Computed values

CoFe (space group Pm-3m), (110) surface, 4.0 Å film / DFT (PBEsol) / mean distance to the nearest neighbour: 2.332 Å / distance between the film's outermost nuclei: 1.977 Å / shortest distance between two atoms: 2.332 Å
HfSSe (space group P2/m), sheet, 3 layers / PBE+D3(BJ) / mean distance to the nearest neighbour: 2.581 Å / height between the outermost atoms: 15.19 Å / mean spacing of the layers: 5.969 Å
ordered Hf₀.₅Zr₀.₅O₂ (110) surface (space group I4₁/a, no. 88), 5.4 Å film / DFT (PBEsol) / mean distance to the nearest neighbour: 2.054 Å / distance between the film's outermost nuclei: 4.559 Å
CsCl-type FeAl (110) surface, 8.1 Å film / DFT (PBE) / mean distance to the nearest neighbour: 2.513 Å / distance between the film's outermost nuclei: 6.629 Å / shortest distance between two atoms: 2.505 Å
RuIr (110) surface (space group P4/mmm, no. 123), 9.5 Å film / DFT (PBEsol) / mean distance to the nearest neighbour: 2.619 Å / distance between the film's outermost nuclei: 7.472 Å / shortest distance between two atoms: 2.594 Å
In2GaP3 (space group Imm2), (010) surface, 6.1 Å film / r2SCAN meta-GGA / mean distance to the nearest neighbour: 2.446 Å / distance between the film's outermost nuclei: 4.312 Å / shortest distance between two atoms: 2.411 Å
Ga4AlAs5 (space group Imm2), (100) surface, 6.0 Å film / r2SCAN meta-GGA / mean distance to the nearest neighbour: 2.439 Å / distance between the film's outermost nuclei: 4.477 Å / shortest distance between two atoms: 2.424 Å
ordered CdSe₀.₅Te₀.₅ (112̄0) surface (space group P3m1, no. 156), 6.6 Å film / DFT-LDA / mean distance to the nearest neighbour: 2.600 Å / distance between the film's outermost nuclei: 4.922 Å / shortest distance between two atoms: 2.534 Å
WRuO4 (space group Cmmm), (100) surface, 13.6 Å film / DFT (PBE) / mean distance to the nearest neighbour: 1.922 Å / distance between the film's outermost nuclei: 13.49 Å / shortest distance between two atoms: 1.791 Å
CsAlBr₄ (001) surface (space group Pnma, no. 62), 10.3 Å film / DFT (PBE) / mean distance to the nearest neighbour: 2.582 Å / distance between the film's outermost nuclei: 9.145 Å / shortest distance between two atoms: 2.302 Å
rhombohedral Bi (space group R-3m), (11-20) surface, 9.2 Å film / DFT (PBE) / mean distance to the nearest neighbour: 3.065 Å / distance between the film's outermost nuclei: 6.699 Å / shortest distance between two atoms: 3.065 Å
Co3Se4 (space group C2/m), (001) surface, 5.3 Å film / DFT (PBEsol) / mean distance to the nearest neighbour: 2.183 Å / distance between the film's outermost nuclei: 4.434 Å / shortest distance between two atoms: 2.142 Å
CsCl, (110) film, about 8 Å thick, with Ag for the outermost Cs / DFT-LDA / mean distance to the nearest neighbour: 2.972 Å / height between the outermost atoms: 5.042 Å / distance from a replaced site to the nearest atom of the rest of the film: 2.736 Å
cubic CsI (110) surface, 13.2 Å film / DFT (PBE) / mean distance to the nearest neighbour: 3.985 Å / distance between the film's outermost nuclei: 9.877 Å / shortest distance between two atoms: 3.963 Å
ordered InSe₀.₅S₀.₅ (space group R3m, no. 160), two-dimensional (2D) nanosheet, 2 layers / PBE+D3(BJ) / mean distance to the nearest neighbour: 2.599 Å / height between the outermost atoms: 13.48 Å / mean spacing of the layers: 8.206 Å
RuNbO₄ (100) surface (space group Cmmm, no. 65), 13.0 Å film / DFT (PBEsol) / mean distance to the nearest neighbour: 1.942 Å / distance between the film's outermost nuclei: 12.30 Å / shortest distance between two atoms: 1.817 Å